Simulation summary

harmonic transition-state theory on r2SCAN+rVV10//rev-vdW-DF2 gives Ta(HBr)NBr₄* decomposition to TaNBr₄* and HBr* over the N-terminated (10-11) facet of epsilon-TaN (remark: the same calculation in rev-vdW-DF2 missed its lab check on barriers; the barrier may be too low, as DFT didn't follow the whole path) a log10 of the forward rate constant in s⁻¹ (200 °C) of 11.9, a log10 of the forward rate constant in s⁻¹ (300 °C) of 12.2, a log10 of the forward rate constant in s⁻¹ (400 °C) of 12.3 and a log10 of the backward rate constant in s⁻¹ (300 °C, per site at unit coverages) of -6.5.

PBE0-D3(BJ)/SMD//B3LYP-D4 predicts that the aqueous cleavage of the Si-O bond of Si(OH)2(O⁻)-OSiH3 (a cluster model of SiO2 in an alkali) by H3PO4 (3 further explicit waters, etchant at 1 mol/L, associative path) (remark: this method missed its lab check; the change with temperature is unreliable) has a log10 of the Eyring rate per bond in s⁻¹ (80 °C, 1 mol/L of etchant) of 2.5 and a log10 of the Eyring rate per bond in s⁻¹ (160 °C, 1 mol/L of etchant) of 4.1.

PBEsol predicts that the (335) surface of NiSi2 (fluorite structure, unreconstructed, terrace ending in a whole Si-Ni-Si layer, vicinal to (111), second lowest-energy edge termination in PBEsol at midway chemical potentials, whose least coordinated atom is Si with 5 neighbours, with 1 more Si atom per period than the crystal and its terraces would have) (remark: not checked against measurements) has a work function of 4.7 eV.

HSE06 gives a Cu-for-Si substitution (CuSi) in sinoite (disilicon dinitride oxide) (remark: this method missed its lab check on levels) an emission width at 300 K (electron capture at charge -1) of 0.66 eV.

PBEsol + defect scattering theory predicts that a W-for-Rh substitution (WRh) in RhAl (rhodium aluminide) [Pm-3m, cubic] (remark: not checked against measurements) has a residual resistivity in the dilute limit of 15.3 μΩ cm per at.%.

LAK on r2SCAN geometries predicts that an In atom (neighbours O at 2.04, 2.10, 2.15, 2.16 and 2.20 Å; nearest metal Ga at 3.01 Å; 3.77 Å from the defect) at an O vacancy (charge +1; the missing O was bonded to 1 Ga and 3 Zn; nearest metals Zn at 1.8 Å, Zn at 1.8 Å, Zn at 2.1 Å, Ga at 2.7 Å and In at 3.5 Å) in amorphous In-Ga-Zn-O (In:Ga:Zn = 1:2:1) (remark: a learned potential made the glass; it may ionize in a larger cell; this form is never the stable one in HSE06) has a net s spin on the atom (in its PAW sphere) of 0.003 electrons, a net p spin on the atom (in its PAW sphere) of -0.001 electrons and a net d spin on the atom (in its PAW sphere) of 0.000 electrons.

ωB97M-V//ωB97X-D3(BJ) gives the gas-phase dissociative ionization e⁻ + MoCl(PMe3)2 → Mo(PMe3)2 + Cl⁺ + 2 e⁻ (remark: not checked against measurements) a thermochemical threshold energy at 0 K of 17.88 eV.

B2GP-PLYP-D3(BJ)//ωB97X-D3(BJ) predicts that the process MoOI₂(g) + e⁻ → MoOI(g) + I⁺(g) + 2e⁻ (remark: not checked against measurements; includes a large, rough spin-orbit shift) has a thermochemical threshold energy at 0 K of 13.57 eV.

LDA gives polar orthorhombic (Pca21) HfO2 with Sr on 3.12% of the cation sites and compensating vacancies on 1.56% of the O sites ((001) film at +1% biaxial strain, one quasi-random Hf31SrO63 cell, single domain, axis 1 the long one and 3 along the polarization as counted from fluorite) (remark: not checked against measurements) a piezoelectric constant e33 of -1.71 C/m², a piezoelectric constant e31 of -1.56 C/m², a piezoelectric constant e32 of -1.51 C/m², a piezoelectric constant e15 of -0.27 C/m² and a piezoelectric constant e24 of 0.56 C/m².

r2SCAN+rVV10 predicts that a T-phase (P42/nmc) HfO₂ (100) film with 16 layers of metal ions and vacuum on both sides (indices based on a 3.6 × 3.6 × 5.2 Å unit cell, bare surfaces) (remark: not checked against measurements) has a mean bond length in cation layer 1 (counted from the surface, mean of both faces) of 2.101 Å, a mean bond length in cation layer 2 (counted from the surface, mean of both faces) of 2.129 Å, a mean bond length in cation layer 3 (counted from the surface, mean of both faces) of 2.103 Å, a mean bond length in cation layer 4 (counted from the surface, mean of both faces) of 2.133 Å, a mean bond length in cation layer 5 (counted from the surface, mean of both faces) of 2.119 Å and a mean bond length in cation layer 6 (counted from the surface, mean of both faces) of 2.141 Å.

r2SCAN + Boltzmann transport with a constant relaxation time predicts that YRuSi [Pnma, orthorhombic] (DFT-r2SCAN optimised structure, b0 < a0 < c0) (remark: this method missed its lab check on Hall coefficients for a constant mean free path; so anisotropic that a polycrystal's value can lie far from the mean) has an ordinary weak-field Hall coefficient at 295 K (negative if electron-like) (field along a) of 1.05 ×10⁻¹⁰ m³/C, an ordinary weak-field Hall coefficient at 295 K (negative if electron-like) (field along b) of 8.30 ×10⁻¹⁰ m³/C, an ordinary weak-field Hall coefficient at 295 K (negative if electron-like) (field along c) of 3.90 ×10⁻¹⁰ m³/C and an ordinary weak-field Hall coefficient at 295 K (negative if electron-like) (averaged over directions) of 4.42 ×10⁻¹⁰ m³/C.

HSE06-D3(BJ)//r2SCAN+rVV10 predicts that Si2H6 adsorbed on dried amorphous SiO₂ surface exposing strained Si sites (free OH density 1.4 nm⁻²) (1.45 nm² supercell) (remark: not checked against measurements; a lower, reacted state exists; one patch of a glass that a learned potential made; the slab has a lower form) has a molecular adsorption energy (negative if bound) of -0.66 eV.

r2SCAN gives oxygen vacancy near the a-Al₂O₃/a-SiO₂ interface (a-SiO₂ side, 5.9 Å from interface 2, site with 2 Si nearest neighbors) (remark: one site in one model; a metastable level in HSE06; not converged with the cell's size; the same calculation in HSE06 missed its lab check) a transition level above valence band of amorphous Al2O3 (+2/+1) of 1.98 eV.

ωB97M-V//ωB97X-D3(BJ) gives the gas-phase dissociation GeMe3(acac)⁺ (in loosely held pieces) → GeMe2(acac) + CH3⁺ (acac: acetylacetonato) (remark: not checked against measurements) a dissociation energy at 0 K of 4.76 eV.

optB88-vdW//rev-vdW-DF2 gives the Langmuir–Hinshelwood step HI* + O* → OH* + I* on Si-terminated TaSi₂(10-12) (remark: not checked against measurements; the surface itself rearranges) a reaction energy (each species adsorbed separately) of -0.80 eV.

r2SCAN predicts that an O atom (bonded to 2 Ga; 3.32 Å from the defect) at interstitial H (charge -1; as a hydroxyl; nearest metals Zn at 2.4 Å, Zn at 2.6 Å, In at 2.8 Å, Zn at 3.2 Å and In at 3.3 Å) in InGaZnO₄ (amorphous, low density, 5.53 g/cm³) (remark: such values missed their lab check; a learned potential made the glass; metals trap two of the electrons, and in HSE06 such forms are almost never as stable as charge +1; the sign means little, as η is near 1) has a quadrupole coupling C_Q of ¹⁷O of 5.05 MHz and a field-gradient asymmetry η of 0.90.